{"compound": "crystalline Ti3ZrC4/amorphous HfO2, with 7 O/nm² at the interface", "method": "r2SCAN", "remark": "a learned potential made the glass", "vacuum work function of the separated metal slab [eV]": 5.234}
{"compound": "tetragonal CuMnAs(100) on a trigonal Tm2O2S(0001) substrate", "method": "r2SCAN+rVV10", "shortest interatomic distance across the interface [Å]": 2.04, "interface dipole (ID) [eV]": 0.61}
{"compound": "Al0.25Ga0.75As0.4375Sb0.5625/AlAs0.4375Sb0.5625 heterojunction grown on InP(110)", "method": "HSE06 + SOC", "conduction band offset of AlAs0.4375Sb0.5625 with respect to Al0.25Ga0.75As0.4375Sb0.5625 [eV]": 0.026, "valence band offset of Al0.25Ga0.75As0.4375Sb0.5625 with respect to AlAs0.4375Sb0.5625 [eV]": 0.324, "calculated bandgap of Al0.25Ga0.75As0.4375Sb0.5625 [eV]": 1.049, "calculated bandgap of AlAs0.4375Sb0.5625 [eV]": 1.399}
{"compound": "P6/mmm ZrB2(0001) on P21 Te2O5(001)", "method": "r2SCAN+rVV10", "remark": "this method failed a lab check: work of separation", "interface separation energy [J/m2]": 3.79}
{"compound": "3C-SiC(100)–TiSe interface", "method": "r2SCAN", "γ_int [J/m2]": 2.06}
{"compound": "Al0.8125Ga0.1875As0.25P0.75/In0.0625Al0.9375P heterojunction grown on In0.0625Al0.9375P(001)", "method": "HSE06 + SOC", "conduction band offset of In0.0625Al0.9375P with respect to Al0.8125Ga0.1875As0.25P0.75 [eV]": -0.109, "valence band offset of Al0.8125Ga0.1875As0.25P0.75 with respect to In0.0625Al0.9375P [eV]": 0.252, "calculated bandgap of Al0.8125Ga0.1875As0.25P0.75 [eV]": 2.086, "calculated bandgap of In0.0625Al0.9375P [eV]": 2.228}
{"compound": "monoclinic Cu2SiSe3(010) on a B3 AlSb(110) substrate", "method": "r2SCAN+rVV10", "interface separation energy [J/m2]": 0.59, "shortest interatomic distance across the interface [Å]": 2.44, "interface dipole (ID) [eV]": 0.46}
{"compound": "Re(0001) on V2O5(001) (shcherbinaite structure)", "method": "r2SCAN+rVV10 with HSE06 band edges", "remark": "the interface didn't stay intact", "barrier height ΦBn [eV]": 0.22}